zinc-blende germanium carbide (space group F$\bar{4}$3m) by r²SCAN => Hill shear modulus 159.1 GPa, Young's modulus E in the Hill approximation 375.4 GPa, elastic constant C$_{11}$ 344.4 GPa, elastic constant C$_{12}$ 120.8 GPa, elastic constant C$_{44}$ 201.6 GPa, Poisson's ratio (Voigt–Reuss–Hill average) 0.180
Sr2NbTiO6 (space group P4/mmm), neutral O vacancy (next to 2 Nb), 30-atom cell by r²SCAN => mean density of states in a window of roughly ±0.4 eV centred on E$_F$ 0.267 states/eV per atom